Computed values

Formula & Case & Functional & Remark & ⁷¹Ga quadrupole coupling constant (C_Q) [MHz] \\
\hline
reduced-density amorphous InGaZnO₄ (ρ = 5.24 g cm⁻³) & Ga atom (bonded to 4 O at 1.80 to 1.91 Å), defect-free, melt-quenched sample 4 & HSE06 on r2SCAN geometries & such values missed their lab check; a learned potential made the glass & 18.8 \\